We ran r²SCAN on Mg2NiPt in Cmmm and found that its ΔHf is -0.50 eV atom⁻¹.
When Ir₂Rh₄W in C2/m, monoclinic is calculated with r²SCAN, the CIE L* is 88, the redness (a*) is 1, the color parameter b* is 1 and the CIE 1976 a,b chroma is 2.
When MnP-type FeP is calculated with r²SCAN, the average Bader charge of Fe is 0.42 e and the average Bader charge of P is -0.42 e.
We ran r2SCAN+U+rVV10 on KCrSn2Br8 in P-1 and found that its Nv at 300 K is 1.7e+20 per cm³, its energy offset ΔE to the next same-spin valence band is 0.18 eV and its depth of the opposite-spin valence-band top below the VBM is 0.00 eV.
We ran r2SCAN shifted to the HSE06 gap on NaPH in P1, triclinic and found that its photon energy at which the direct absorption coefficient reaches 1 μm⁻¹ is 2.91 eV, its calculated onset–gap separation (E_onset − E_gap) is 0.10 eV, its photon energy at which the direct absorption coefficient reaches 10 μm⁻¹ is 3.62 eV, its direct absorption coefficient at 589 nm is 0.00 per μm and its photovoltaic efficiency limit of a 0.5 μm film from direct optical transitions is 5.3 %.
We ran r²SCAN on Cr₂Ag₂SiS₆ in C2/m, monoclinic and found that its B/G is 2.47, its longitudinal wave velocity is 4.18 km s⁻¹, its transverse wave speed cT is 2.14 km s⁻¹, its average sound velocity is 2.40 km s⁻¹, its Debye temperature is 263 K and its κ_min is 0.64 W/mK.
When Al₂Zn₃Pd₄ in C2/m, monoclinic is calculated with r²SCAN, the plasma frequency ωp is 6.65 eV, the root-mean-square Fermi velocity is 9.46 ×10⁵ m/s, the interconnect figure of merit ρλ is 11.6 ×10⁻¹⁶ Ω m², the smallest principal plasma frequency is 5.40 eV, the max. plasma freq. is 7.99 eV and the figure of merit ρλ along the optimal transport axis is 8.18 ×10⁻¹⁶ Ω m².
We ran GW (G0W0@r2SCAN) on Sc₂C₃N₆ in R3̄c, rhombohedral and found that its calculated direct gap Eg^dir is 5.65 eV, its quasiparticle weight at the valence band maximum is 0.76 and its Z_CBM is 0.77.